With ωB97X-D3(BJ), we obtain for the gas-phase oxidative addition IrCl3 + CH3OH → IrH(CH3O)Cl3 a Hirshfeld charge of the iridium atom in the product of 0.42 e.
Calculations on the gas-phase oxidative addition Ir(EtCp)(CO) + CH3OH → IrH(CH3O)(EtCp)(CO) with ωB97X-D3(BJ) yield a Hirshfeld charge of the iridium atom in the product of 0.20 e.